Simulation summary

Calculations on a cubic scandium trialuminide (110)/tetragonal copper aluminum diselenide (101) junction with r2SCAN+rVV10 yield a shortest distance across the interface of 2.37 Å and an interface dipole potential of -1.05 eV.